rev-vdW-DF2 run on the reaction Ni(CH2CHCH2)2* → Ni(CH2CHCH2)* + CH2CHCH2* on Ni/Si-terminated NiSi(111) precovered with 2.6 Si per nm², 1.16 nm² cell finished: Ni-C distance in the transition state (breaking bond) = 2.66 Å, magnitude of the transition state's imaginary frequency (rigid slab) = 60 cm-1, net Bader charge on the adsorbate in the transition state = -0.72 e, zero-point correction to the forward barrier = -0.01 eV